r²SCAN gives MgHfZr (P4/nmm) a λ_dip (reflectance) of 420 nm and a dip reflectivity R_dip of 51 %.
r²SCAN gives the iridium sulfide IrS2 (C2/m, No. 12) a λ_dip (reflectance) of 670 nm and a dip reflectivity R_dip of 37 %.
r²SCAN gives intermetallic La2RhIn8 (P4/mmm, No. 123) a λ_dip (reflectance) of 740 nm and a dip reflectivity R_dip of 64 %.
r²SCAN predicts that SrPd2Al (P63/mmc) has a λ_dip (reflectance) of 440 nm and a dip reflectivity R_dip of 38 %.
r²SCAN+U predicts that the barium actinium manganese oxide BaAcMnO4 (I4mm, No. 107) has a λ_dip (reflectance) of 600 nm and a dip reflectivity R_dip of 8 %.
r²SCAN gives TaPd2Au2 (C2/m) a λ_dip (reflectance) of 460 nm and a dip reflectivity R_dip of 51 %.
r²SCAN gives Ba4N12Te (R-3, No. 148) a λ_dip (reflectance) of 410 nm and a dip reflectivity R_dip of 6 %.
r²SCAN gives intermetallic HfAgAu (I4mm, No. 107) a λ_dip (reflectance) of 670 nm and a dip reflectivity R_dip of 46 %.
r²SCAN gives the magnesium aluminum germanide MgAlGe (Pnma, No. 62) a λ_dip (reflectance) of 610 nm and a dip reflectivity R_dip of 56 %.
r²SCAN gives CaIrSiN (P4/nmm, No. 129) a λ_dip (reflectance) of 450 nm and a dip reflectivity R_dip of 24 %.
r²SCAN gives intermetallic Cu4Zn3Al (I4/mmm, No. 139) a λ_dip (reflectance) of 600 nm and a dip reflectivity R_dip of 30 %.
r²SCAN+rVV10 predicts that the barium platinum antimonide Ba3Pt2Sb3 (Cmcm, No. 63) has a λ_dip (reflectance) of 650 nm and a dip reflectivity R_dip of 30 %.
r²SCAN gives intermetallic ScHf5Fe6 (Immm, No. 71) a λ_dip (reflectance) of 520 nm and a dip reflectivity R_dip of 47 %.
r²SCAN gives intermetallic Ca2MgAg3Sn4 (P-4m2, No. 115) a λ_dip (reflectance) of 520 nm and a dip reflectivity R_dip of 46 %.
r²SCAN gives Cr2NiRu (I4/mmm) a λ_dip (reflectance) of 480 nm and a dip reflectivity R_dip of 58 %.
r²SCAN predicts that beta-brass (CuZn) (Pm-3m, No. 221) has a λ_dip (reflectance) of 490 nm and a dip reflectivity R_dip of 14 %.
r²SCAN gives intermetallic YPd2Zn10 (Fmmm, No. 69) a λ_dip (reflectance) of 390 nm and a dip reflectivity R_dip of 53 %.
r²SCAN predicts that the yttrium gold phosphide YAuP2 (P4/nmm, No. 129) has a λ_dip (reflectance) of 390 nm and a dip reflectivity R_dip of 39 %.
r²SCAN predicts that intermetallic Au2GaBi (R-3m, No. 166) has a λ_dip (reflectance) of 420 nm and a dip reflectivity R_dip of 70 %.
r²SCAN gives FeCo3 (Pm-3m) a λ_dip (reflectance) of 400 nm and a dip reflectivity R_dip of 51 %.
r²SCAN predicts that the neodymium iridium boride NdIr2B2 (Fddd, No. 70) has a λ_dip (reflectance) of 700 nm and a dip reflectivity R_dip of 35 %.
r²SCAN gives the lanthanum rhodium phosphide LaRh3P (I4mm, No. 107) a λ_dip (reflectance) of 570 nm and a dip reflectivity R_dip of 53 %.
r²SCAN predicts that the tungsten carbide W2C (Pbcn, No. 60) has a λ_dip (reflectance) of 520 nm and a dip reflectivity R_dip of 48 %.
r²SCAN gives intermetallic CoNiGa2 (P4/mmm, No. 123) a λ_dip (reflectance) of 560 nm and a dip reflectivity R_dip of 38 %.